First-principles data

## bilayer of GaSe-type GaInS2 (S-Ga-In-S from the bottom) in AbbA CaaC stacking, stacking notation starts at the bottom, capitals mark anions
rev-vdW-DF2 results
remark: not checked against measurements
total energy minus that of the AbbA BccB stacking sequence: 3.99 meV per unit cell
d_int (distance between the layers' facing atomic planes): 3.038 Å
out-of-plane potential difference (top minus bottom, in vacuum): -634.4 mV
rigid-layer shear mode frequency: 14.9 cm^-1
ω_LBM (rigid layers): 28.1 cm^-1

## bilayer of GaSe-type GaInS2 (S-In-Ga-S from the bottom) on GaSe in AbbA CaaC stacking, stacking sequence read from the bottom up, capital letters denote anions, lattice-matched by strain
optB86b-vdW results
remark: not checked against measurements; sensitive to the choice of valence shells
total energy minus that of the AbbA BccB stacking sequence: -1.74 meV per unit cell
d_int (distance between the layers' facing atomic planes): 3.095 Å

## bilayer of GaSe-type GaInTe2 (Te-Ga-In-Te from the bottom) on GaSe-type GaInTe2 (Te-In-Ga-Te from the bottom) midway between AbbA BccB and AbbA CaaC stacking, stacking notation starts at the bottom, capitals mark anions
HSE06-D3(BJ) on r2SCAN+rVV10 geometries results
remark: not checked against measurements; sensitive to the layer spacing, which this method didn't relax
total energy minus that of the AbbA BccB stacking sequence: 35.97 meV per unit cell

## bilayer of GaSe-type GaInSe2 (Se-Ga-In-Se from the bottom) in AbbA CaaC stacking, stacking notation starts at the bottom, capitals mark anions
LDA results
remark: not checked against measurements
total energy minus that of the AbbA BccB stacking sequence: 5.25 meV per unit cell
d_int (distance between the layers' facing atomic planes): 2.994 Å
out-of-plane potential difference (top minus bottom, in vacuum): -430.6 mV
rigid-layer shear mode frequency: 13.4 cm^-1
ω_LBM (rigid layers): 24.5 cm^-1

## bilayer of GaSe-type Ga2SSe (S-Ga-Ga-Se from the bottom) on GaSe midway between AbbA BccB and AbbA CaaC stacking, stacking sequence read from the bottom up, capital letters denote anions, lattice-matched by strain
optB86b-vdW results
remark: not checked against measurements; sensitive to the choice of valence shells
total energy minus that of the AbbA BccB stacking sequence: 16.21 meV per unit cell
d_int (distance between the layers' facing atomic planes): 3.279 Å